DFT results

Calculations on Sr2AuAs (R3m) with MACE-MPA-0 (machine-learned potential) yield a lowest optical phonon frequency at Γ (imaginary shown as negative) of 47.35 1/cm.
With DFT (PBEsol), we obtain for Ba3CdO4 (Cmmm, no. 65) a lowest optical phonon frequency at Γ (imaginary shown as negative) of -122.4 1/cm, a relative permittivity εr (electronic contribution, averaged over directions) of 4.791 and a static refractive index n(0) averaged over directions of 2.189.
With DFT (PBEsol), we obtain for Pb2MnTeO6 (Fm-3m) (on the lattice of Ba2MnTeO6) a lowest optical phonon frequency at Γ (imaginary shown as negative) of -139.8 1/cm.
Calculations on CdAs2 (I4122, no. 98) (uniaxial strain ε = -2.25% along [110]) with HSE06 hybrid DFT yield a lowest optical phonon frequency at Γ (imaginary shown as negative) of 52.81 1/cm.
With PET-MAD-S 1.6 (machine-learned potential), we obtain for In5P3AsSb (R3m) a lowest optical phonon frequency at Γ (imaginary shown as negative) of 30.72 1/cm, an average κL at 300 K of 11.72 W/(m·K), a lattice thermal conductivity κ⊥ (normal to c) at 300 K of 13.68 W/(m·K), a lattice thermal conductivity κL along c at 300 K of 7.808 W/(m·K) and a κl,avg (300 K, no isotope scattering) of 11.76 W/(m·K).
With HSE06 hybrid DFT, we obtain for Cd5S3Te2 (I-4m2) a lowest optical phonon frequency at Γ (imaginary shown as negative) of 30.87 1/cm.
With r2SCAN meta-GGA, we obtain for Ag3Y6Al2In (Immm, no. 71) a lowest optical phonon frequency at Γ (imaginary shown as negative) of 28.72 1/cm.
Calculations on BaLaCd2Zn2 (P-3m1) with PET-OMAD-S (machine-learned potential) yield a lowest optical phonon frequency at Γ (imaginary shown as negative) of 51.45 1/cm.
Calculations on AgIn2AsS2 (I-4m2) with HSE06 hybrid DFT yield a lowest optical phonon frequency at Γ (imaginary shown as negative) of 42.14 1/cm.
With MACE-MPA-0 (machine-learned potential), we obtain for Nb6V (C2/m, no. 12) a lowest optical phonon frequency at Γ (imaginary shown as negative) of 95.97 1/cm.
Calculations on LiSr2AgO4 (P4/mmm, no. 123) with rVV10 yield a lowest optical phonon frequency at Γ (imaginary shown as negative) of 98.99 1/cm.
With DFT (PBEsol), we obtain for ordered Cd0.2Hg0.6Zn0.2Se (Imm2, no. 44) (external pressure of 2 GPa) a lowest optical phonon frequency at Γ (imaginary shown as negative) of 13.09 1/cm.
Calculations on AuHg2GaS4 (I-42m) with BLYP yield a lowest optical phonon frequency at Γ (imaginary shown as negative) of -25.09 1/cm.
Calculations on ordered SrSe0.5Te0.5 (P4/mmm, no. 123) with DFT (PBEsol) yield a lowest optical phonon frequency at Γ (imaginary shown as negative) of 53.99 1/cm, an average κL at 300 K of 5.570 W/(m·K), a lattice thermal conductivity κ⊥ (normal to c) at 300 K of 5.869 W/(m·K), a lattice thermal conductivity κL along c at 300 K of 4.972 W/(m·K) and a κl,avg (300 K, no isotope scattering) of 5.687 W/(m·K).
With optPBE-vdW, we obtain for KMg4PAs2 (P4/mmm, no. 123) a lowest optical phonon frequency at Γ (imaginary shown as negative) of 52.39 1/cm.
Calculations on GeSb2Te4 (R3m, no. 160) (shear strain of +1.5% between the [1-100] and [0001] directions) with rVV10 yield a lowest optical phonon frequency at Γ (imaginary shown as negative) of 31.22 1/cm.
With r2SCAN meta-GGA, we obtain for ordered Ta0.25Nb0.75Mo (Pmmm, no. 47) (uniaxial strain ∥ [010]: +1.6%, transverse dimensions constant) a lowest optical phonon frequency at Γ (imaginary shown as negative) of 91.84 1/cm.
With r2SCAN meta-GGA, we obtain for NaK3ZrSe4 (P-43m, no. 215) a lowest optical phonon frequency at Γ (imaginary shown as negative) of -64.55 1/cm, a relative permittivity εr (electronic contribution, averaged over directions) of 2.583, a static refractive index n(0) averaged over directions of 1.607 and a double refraction (ne − no) of 0.000.
Calculations on CsRbLiInH6 (P3m1, no. 156) (+1.6% (0001) biaxial strain, out-of-plane dimension fixed) with DFT (PBEsol) yield a lowest optical phonon frequency at Γ (imaginary shown as negative) of 42.29 1/cm, a relative permittivity εr (electronic contribution, averaged over directions) of 3.704, a static refractive index n(0) averaged over directions of 1.925 and a double refraction (ne − no) of 0.077.
With r2SCAN meta-GGA, we obtain for NaBiW2O8 (I-4) a lowest optical phonon frequency at Γ (imaginary shown as negative) of 63.29 1/cm.
With PET-OMat-S (machine-learned potential), we obtain for SrAgSi (P63/mmc) a lowest optical phonon frequency at Γ (imaginary shown as negative) of 61.66 1/cm.
With PET-OMAD-S (machine-learned potential), we obtain for La4Mg3Ga (R-3m, no. 166) a lowest optical phonon frequency at Γ (imaginary shown as negative) of 49.80 1/cm.
Calculations on Pb3CdS2Se2 (R3m, no. 160) (shear strain of +3.6% between the [11-20] and [1-100] directions) with DFT (PBEsol) yield a lowest optical phonon frequency at Γ (imaginary shown as negative) of 38.93 1/cm.
With HSE06 hybrid DFT, we obtain for Lu2CS (P63/mmc, no. 194) a lowest optical phonon frequency at Γ (imaginary shown as negative) of 49.92 1/cm.
Calculations on CoNiAg4 (P4/mmm) with MACE-MPA-0 (machine-learned potential) yield a lowest optical phonon frequency at Γ (imaginary shown as negative) of 55.13 1/cm.
With DFT-LDA, we obtain for TaPd2 (Immm) (+3.6% biaxial strain in the (001) plane) a lowest optical phonon frequency at Γ (imaginary shown as negative) of 104.2 1/cm.
Calculations on Si5Sn (P3m1, no. 156) with DFT (PBEsol) yield a lowest optical phonon frequency at Γ (imaginary shown as negative) of 64.27 1/cm.
Calculations on CsBaCl3 (P4/mbm, no. 127) (lattice fixed to that of CsSrCl3) with r2SCAN meta-GGA yield a lowest optical phonon frequency at Γ (imaginary shown as negative) of -44.73 1/cm, a relative permittivity εr (electronic contribution, averaged over directions) of 2.613, a static refractive index n(0) averaged over directions of 1.617 and a double refraction (ne − no) of 0.032.
Calculations on Ta2Sn (I4/mmm, no. 139) with HSE06 hybrid DFT yield a lowest optical phonon frequency at Γ (imaginary shown as negative) of 154.4 1/cm.
With r2SCAN+D3(BJ)-ATM, we obtain for Rb2Li2ThO4 (C2/m) (+0.75% biaxial strain in the (010) plane) a lowest optical phonon frequency at Γ (imaginary shown as negative) of 45.19 1/cm, a relative permittivity εr (electronic contribution, averaged over directions) of 3.213 and a static refractive index n(0) averaged over directions of 1.792.
Calculations on chalcopyrite CuBSe2 with HSE06 hybrid DFT yield a lowest optical phonon frequency at Γ (imaginary shown as negative) of 74.60 1/cm.
With DFT (PBEsol), we obtain for LiNbO3-type ZnSnO3 (R3c, no. 161) (biaxially strained by +3% in the (11-20) plane) a lowest optical phonon frequency at Γ (imaginary shown as negative) of 95.07 1/cm.